Computed values

## anti-NiAs-type NbN
DFT-HSE06 results
average DOS within approximately ±0.4 eV of the Fermi level: 0.222 states/eV per atom

## Ge2BiGaTe5 (No. 160), Al-for-Ge substitution (AlGe) (site 1 of 2), 25% Al
rVV10 results
average DOS within approximately ±0.4 eV of the Fermi level: 0.398 states/eV per atom

## SnPtRh2 (No. 123)
MS-PBEl results
average DOS within approximately ±0.4 eV of the Fermi level: 0.716 states/eV per atom

## NiCo4Ir (No. 5)
DFT-r2SCAN results
average DOS within approximately ±0.4 eV of the Fermi level: 0.911 states/eV per atom
spin polarisation of the electronic states near the Fermi level: -59.76 %
maximum local spin moment: 1.933 μ_B

## BiAg5Sc6 (No. 71), neutral vacant Ag site (VAg) (site 1 of 3), 24-atom cell
DFT-r2SCAN results
average DOS within approximately ±0.4 eV of the Fermi level: 0.918 states/eV per atom

## Ir2NpSi2 (No. 67), neutral vacant Si site (VSi) (4-fold site), 30-atom cell
DFT-PBEsol results
remark: not the ground state
average DOS within approximately ±0.4 eV of the Fermi level: 1.611 states/eV per atom
spin polarisation of the electronic states near the Fermi level: 68.97 %
M_tot per cell: 19.95 μ_B
maximum local spin moment: 3.298 μ_B

## Bi2Ti2Sr2OF2 (No. 69), Sb-for-Bi substitution (SbBi), 1 in 8
HSE12 results
remark: doubtful: the cell isn't fully relaxed
average DOS within approximately ±0.4 eV of the Fermi level: 0.032 states/eV per atom

## Pt5AgSi (P4/mmm), neutral Pt vacancy (11-fold site), 28-atom cell
DFT (LDA) results
average DOS within approximately ±0.4 eV of the Fermi level: 0.730 states/eV per atom

## L12 Pt3Ti (No. 221), In-for-Ti substitution (InTi), 1 in 8
DFT-r2SCAN results
average DOS within approximately ±0.4 eV of the Fermi level: 0.463 states/eV per atom

## Zr4C2TeSe (No. 187), Ti-for-Zr substitution (TiZr) (site 1 of 2), 1 in 16
DFT-HSE06 results
average DOS within approximately ±0.4 eV of the Fermi level: 0.201 states/eV per atom

## PtLaAs (No. 194), Al-for-As substitution (AlAs), 1 in 12
SOGGA results
average DOS within approximately ±0.4 eV of the Fermi level: 0.382 states/eV per atom

## Mn12Ti (No. 12), neutral vacant Mn site (VMn) (12-fold site), 26-atom cell
vdW-DF3-opt2 results
average DOS within approximately ±0.4 eV of the Fermi level: 1.320 states/eV per atom

## Ti2NbMoFe2 (C2/m)
BLYP results
average DOS within approximately ±0.4 eV of the Fermi level: 1.094 states/eV per atom

## CuAgYCa (No. 216), neutral vacant Ca site (VCa), 32-atom cell
DFT-PBEsol results
average DOS within approximately ±0.4 eV of the Fermi level: 0.727 states/eV per atom

## HfSc3C2Sb2 (No. 156), Zr-for-Sc substitution (ZrSc) (site 2 of 3), 1 in 12
r2SCAN+SOC results
average DOS within approximately ±0.4 eV of the Fermi level: 0.443 states/eV per atom

## MoVS2Te2 (No. 8)
r2SCAN+D3(BJ) results
average DOS within approximately ±0.4 eV of the Fermi level: 0.291 states/eV per atom
spin polarisation of the electronic states near the Fermi level: 3.20 %
maximum local spin moment: 1.063 μ_B

## ordered Zr0.4Ti0.6C (No. 166), neutral O in an interstitial position (O(i)), 40-atom cell
HISS results
average DOS within approximately ±0.4 eV of the Fermi level: 0.095 states/eV per atom

## SnSi5C2Ge4 (P3m1), neutral Ge vacancy (site 2 of 4), 36-atom cell
r2SCAN+SOC results
average DOS within approximately ±0.4 eV of the Fermi level: 0.156 states/eV per atom

## IrCr3 (No. 223)
vdW-DF3-opt2 results
average DOS within approximately ±0.4 eV of the Fermi level: 1.381 states/eV per atom

## Pt2CoHf (No. 123), Au-for-Pt substitution (AuPt), 25% Au
DFT-r2SCAN results
average DOS within approximately ±0.4 eV of the Fermi level: 0.346 states/eV per atom
spin polarisation of the electronic states near the Fermi level: -64.96 %
M_tot per cell: 0.874 μ_B
maximum local spin moment: 0.781 μ_B

## Al3NiRhIrZr3 (No. 143), neutral Zr antisite on the Al site (ZrAl), 27-atom cell
TASK results
average DOS within approximately ±0.4 eV of the Fermi level: 0.480 states/eV per atom

## CuNiCaSi2 (No. 119)
AM05 results
average DOS within approximately ±0.4 eV of the Fermi level: 0.480 states/eV per atom

## Sn3Ti5 (No. 193), La-for-Ti substitution (LaTi) (15-fold site), 1 in 20
DFT (LDA) results
average DOS within approximately ±0.4 eV of the Fermi level: 0.983 states/eV per atom

## SnSc3Zr3Mg (No. 6)
DFT-HSE06 results
average DOS within approximately ±0.4 eV of the Fermi level: 0.938 states/eV per atom
formation energy referenced to the P-6m2 phases of MgZr6Sn and MgSc6Sn: 37.81 meV per atom

## Sn8CuAu7 (No. 164), neutral Au antisite on the Sn site (AuSn) (site 3 of 4), 48-atom cell
DFT (LDA) results
average DOS within approximately ±0.4 eV of the Fermi level: 0.346 states/eV per atom

## InAu6Cr (No. 123)
DFT-PBEsol results
remark: not the ground state
average DOS within approximately ±0.4 eV of the Fermi level: 0.422 states/eV per atom
spin polarisation of the electronic states near the Fermi level: 4.96 %
maximum local spin moment: 3.718 μ_B

## Hf2Ni12P7 (P-6), Ta substituting for Hf (15-fold site), 1 in 4
AM05 results
average DOS within approximately ±0.4 eV of the Fermi level: 0.474 states/eV per atom

## SnPd4Ca2Ge3 (No. 21)
r2SCAN+SOC results
average DOS within approximately ±0.4 eV of the Fermi level: 0.434 states/eV per atom

## CuCo3S8 (No. 148), Ir-for-Co substitution (IrCo), 1 in 6
DFT (LDA) results
average DOS within approximately ±0.4 eV of the Fermi level: 0.545 states/eV per atom
M_tot per cell: 0.001 μ_B
maximum local spin moment: 0.003 μ_B

## Ga2CaBaSi2 (No. 194), neutral vacant Ga site (VGa), 36-atom cell
DFT-HSE06 results
average DOS within approximately ±0.4 eV of the Fermi level: 0.311 states/eV per atom

## PbZnPt3Sb (No. 38)
HSE12+SOC results
average DOS within approximately ±0.4 eV of the Fermi level: 0.266 states/eV per atom
formation energy referenced to the Cmcm phases of Pt3ZnSb2 and Pt3ZnPb2: -0.059 meV per atom

## Fe9Mo2Sc (No. 166)
DFT-PBEsol results
average DOS within approximately ±0.4 eV of the Fermi level: 1.273 states/eV per atom
spin polarisation of the electronic states near the Fermi level: 0.06 %
maximum local spin moment: 1.665 μ_B